First-principles data

Formula, Symmetry, Case, Method, Remark, Result
ordered Hf0.5Zr0.5O2, No. 7, "sulfur-for-oxygen substitution (S_{O}), 2Hf+1Zr-coordinated O site (mean 2.11 Å), net spin polarization 0 μB in the +2 charge state and 1 μB in the +1 charge state, +1 state taken in its metastable configuration", HISS, "a lower electronic state was found; one charge is never the lowest (negative U); the carrier changes its orbital on the way; one vibration describes it poorly; such barriers missed their lab check, and real ones can be far lower", Marcus capture barrier (electron capture at charge +2) 0.01 eV
4H-SiC, P63mc, "C on Si's site next to F on C's site, on the hexagonal site of Si and the quasi-cubic site of C, net spin 1 μB at charge +2 and 0 μB at charge +1", HSE, "may be a broken-symmetry spin state; one vibration describes it poorly; such barriers missed their lab check, and real ones can be far lower", Marcus capture barrier (hole capture at charge +1) 1.03 eV
sphalerite-type cadmium telluride, -, "osmium-for-cadmium substitution (Os_{Cd}), spin state with total moment 0 μB for defect charge +2 and 1 μB for defect charge +1", DD-r²SCAN, "such barriers missed their lab check, and real ones can be far lower", Marcus capture barrier (electron capture at charge +2) 0.87 eV; classical capture barrier from the configuration-coordinate curves (hole capture at charge +1) 0.07 eV; Marcus capture barrier (hole capture at charge +1) 0.06 eV
wurtzite AlN, P63mc, "Ta on Al's site, net spin 0 μB at charge +2 and 1 μB at charge +1", r²SCAN, "such barriers missed their lab check, and real ones can be far lower", Marcus capture barrier (electron capture at charge +2) 0.49 eV; classical capture barrier from the configuration-coordinate curves (hole capture at charge +1) 1.42 eV; Marcus capture barrier (hole capture at charge +1) 1.33 eV